We ran rev-vdW-DF2 on the reaction Sc(acac)3(g) + SiH3N(CH3)2(g) → ScSi(s) + 9/4 CH3C(O)CHCCH2(g) + CH3NCH2(g) + 15/4 CO(g) + 23/4 H2(g) (acac: acetylacetonate) (remark: this method missed its lab check, putting depositions too far uphill) and found that its electronic reaction energy ΔE_r is 16.16 eV, its Gibbs reaction energy at 200 °C, all gases at 1 bar each is 7.10 eV, its Gibbs reaction energy at 300 °C, all gases at 1 bar each is 5.51 eV and its Gibbs reaction energy at 400 °C, all gases at 1 bar each is 3.93 eV.
We ran r²SCAN+rVV10 on one Cl2 molecule in TiSi2O6 with an amorphous structure (at one cell's bottleneck, in a ring of 4 Ti, 5 Si and 9 O atoms, centred 1.96 Å from the nearest atom of the undisturbed glass, closest contact Cl to O 2.65 Å) (remark: a learned potential made the glass; for the intact gas, which may also react with the glass) and found that its diffusion jump length λ is 3.7 angstrom, its maximum net displacement of a glass atom in the jump over the barrier is 0.6 angstrom, its hopping barrier for that one jump from its shallower minimum, using coarser settings is 0.26 eV and its saddle-point energy of that single hop relative to its lower-energy endpoint (lower-precision settings) is 1.98 eV.
We ran HSE06 on Si-site Rh (RhSi) in 3C-CSi (F-43m, no. 216) (3C polytype, charge 0, spin 1/2, about C3v symmetry, nucleus: C with 3 Si at 1.86 Å and 1 Rh at 2.03 Å, 2.03 Å from the atom with the most spin) and found that its smallest-magnitude principal component of the carbon-13 HFC tensor is 11.2 MHz, its A(¹³C) principal value (second largest in magnitude) is 11.2 MHz, its largest-magnitude principal value of the ¹³C hyperfine tensor is 65.2 MHz and its core-polarization contribution to the ¹³C isotropic hyperfine coupling constant is -20.2 MHz.
We ran r²SCAN on the C–Mg complex (CAl–MgAl) in alpha-Al2O3 (charge +3, C1 symmetry, local vibrational mode: the 2nd highest of 3) (remark: its lab check passed, but had no case like this; the ground state's spin is unsure) and found that its harmonic vibrational frequency is 1360 cm-1 and its harmonic LVM frequency (defect carbon as ¹³C instead of ¹²C) is 1321 cm-1.
We ran RPBE on r²SCAN+rVV10 geometries on a zero-bias MIM junction of FE HfO2(001) (Pca2_1) with Al(111) on both sides (MFM stack with abrupt interfaces, single-domain FE of 8 cation layers, FCC aluminum strained to the FE lattice, P counted from nonpolar cubic fluorite) (remark: not checked against measurements; the electrode is strained by up to 7.3%) and found that its E_z in the film (+z along the out-of-plane polarization) is 1.1 MV/cm.
We ran r²SCAN+rVV10 on the etch step (*O)2Si(OH)2 + HF(g) + NH3(g) → (*O)2SiF(OH) + H2O(g) + NH3(g) (HF replacing OH, with NH3 as the proton's relay) on α-quartz SiO2(0001) with 9.7 Q2 silanols (OH groups) per nm² (lateral cell area of 1.44 nm²) (remark: a proton is already shared or passed in the adsorbed state) and found that its ZPE correction to ΔE_coads of both molecules before reaction is 0.22 eV.
When one Ar atom in MgSiO3 with an amorphous structure (at one cell's bottleneck, in a ring of 5 Mg, 2 Si and 7 O atoms, centred 1.27 Å from the nearest atom of the undisturbed glass, closest contact Ar to O 2.48 Å) is calculated with PBE0-D3(BJ) on r²SCAN+rVV10 geometries (remark: not checked against measurements; a learned potential made the glass; bonds of the glass change), the activation energy for permeation, from the gas phase to the top of the easiest path through the glass is 2.70 eV and the diffusion activation energy E_D (maximum along the most favourable pathway through the glass, measured from the most stable site) is 2.71 eV.
We ran LAK on r²SCAN geometries on a Ga atom (bonded to 4 O; 2.82 Å from the defect) at an O vacancy holding one H (charge +1; as H on metal; the missing O was bonded to 1 In, 2 Ga and 1 Zn; nearest metals Ga at 1.8 Å, In at 2.3 Å, Ga at 2.8 Å, Zn at 2.9 Å and Zn at 3.2 Å) in non-crystalline In–Ga–Zn oxide with [In]:[Ga]:[Zn] = 1:4:1 (remark: such values missed their lab check; a learned potential made the glass) and found that its ⁷¹Ga NMR quadrupolar coupling parameter C_Q is 16.4 MHz.
When substitutional Ir on one Si site 2.7 Å below the Si-terminated IrSi(011) surface (axis convention b < a < c) is calculated with rev-vdW-DF2 (remark: a whole plane shifted sideways, so it may depend on the slab's size), the height of Ir relative to the top atomic plane of the clean surface is -2.53 angstrom, the off-site displacement of Ir is 0.16 angstrom, the d_Ir–Ir (Ir atom to closest Ir) is 2.51 angstrom, the Ir–Si nearest-neighbour distance is 2.69 angstrom, the Bader charge of the iridium atom is -0.05 e and the Δr_max (host atoms) is 0.53 angstrom.
When the Hf–vacancy complex (HfGe–VO) in α-quartz GeO2 (P3121, no. 152) (in the q = +2 charge state) is calculated with r²SCAN (remark: such values missed their lab check), the O 1s E_B(defective) − E_B(pristine) in the initial-state picture for an atom 4.8 Å from the defect centre is 2.69 eV, the O 1s E_B(defective) − E_B(pristine) in the initial-state picture for an atom 4.9 Å from the defect centre is 1.57 eV, the O 1s E_B(defective) − E_B(pristine) in the initial-state picture for an atom 5.0 Å from the defect centre is 1.65 eV, the Ge 2p E_B(defective) − E_B(pristine) in the initial-state picture for an atom 5.9 Å from the defect centre is 1.45 eV and the Ge 2p E_B(defective) − E_B(pristine) in the initial-state picture for an atom 6.0 Å from the defect centre is 1.41 eV.
When the reaction Mn(Me2amd)2* → Mn vacancy + Mn(Me2amd)2(g) (Me2amd = N,N'-dimethylacetamidinate) at a top Mn atom (originally bonded to 5 Cl) on MnCl2(10-14) slab (lateral cell area of 1.58 nm²) is calculated with ωB97M-V//r²SCAN+rVV10 (remark: not checked against measurements), the energy required for desorption of the etch product is 3.22 eV.
When an O atom (bonded to 3 In and 1 Ga; 2.75 Å from the defect) at an O vacancy with one H 2.3 Å away (charge -1; as H on metal; the missing O was bonded to 2 In and 2 Zn; the metals nearest to the vacant site are Zn at 1.6 Å, In at 1.8 Å, Zn at 1.9 Å, In at 2.3 Å and Ga at 3.4 Å) in a-InGaZnO4 (cooling rate 270 K/ps) is calculated with r²SCAN (remark: such values missed their lab check; a learned potential made the glass; it may ionize in a larger cell; metals trap two of the electrons, and in HSE06 such forms are almost never as stable as charge +1), the ¹⁷O C_Q is 3.02 MHz and the quadrupolar asymmetry is 0.43.